formula	space group	functional	result	measured
tetragonal MnTe	P4/nmm, No. 129	DFT-r2SCAN	maximum on-site magnetic moment 4.22 μ_B; J_s 0.00 T; energy gain of the FM state over the most stable alternative spin configuration -324 meV per magnetic atom	MnTe (NiAs type, P63/mmc): ordered moment = 5 μB (for Mn)
calcite-type GaBO3	R-3c	DFT-r2SCAN	density 4.98 g/cm3; ΔE vs. competing phases -28 meV/atom; cohesive energy per atom 5.85 eV atom⁻¹	-